First-principles data

GGA-PBEsol gives antifluorite dilithium telluride (P = 1.5 GPa) a bulk modulus of 33 GPa.
PET-OMAD-S (machine-learned potential) gives CdPtF6 [R-3] a bulk modulus of 28 GPa.
GGA-PBEsol predicts that BAlP₂ [P3m1] has a bulk modulus of 108 GPa.
GGA-PBEsol predicts that bcc elemental barium has a bulk modulus of 9 GPa. As measured, it has a bulk modulus of 10.3 GPa (300 K).
PET-OMAD-S (machine-learned potential) gives Hf₃TiB₈ [P6/mmm] a bulk modulus of 229 GPa.
GGA-PBEsol predicts that anti-CdCl2-type Cs2O [R-3m] has a bulk modulus of 6 GPa.
MEAM (force field) predicts that Al [Fm-3m] has a bulk modulus of 80 GPa. Experimentally, Al (Fm-3m) has a bulk modulus of 75 GPa (293 K).
GGA-PBEsol gives MgZn [Pmma] a bulk modulus of 57 GPa.
r2SCAN meta-GGA gives kotulskite (palladium monotelluride) [P6₃/mmc] a bulk modulus of 104 GPa.
GGA-PBEsol predicts that Ga₂PAs [R-3m] has a bulk modulus of 90 GPa.
r2SCAN meta-GGA predicts that Ti₂RuAl [P4/mmm] has a bulk modulus of 163 GPa.
GGA-PBEsol gives HfPtSi [F-43m] (under biaxial strain of -0.75% in the (111) plane) a bulk modulus of 181 GPa.
PET-MAD-S 1.6 (machine-learned potential) gives PdAgSnSb [P3m1] a bulk modulus of 71 GPa.
GGA-PBEsol predicts that L21 TiNi₂Ga has a bulk modulus of 186 GPa.
PET-OMAD-S (machine-learned potential) predicts that hexagonal niobium diboride has a bulk modulus of 253 GPa.
PET-OMAD-S (machine-learned potential) predicts that Cd₃Se₂Te [P-3m1] has a bulk modulus of 62 GPa.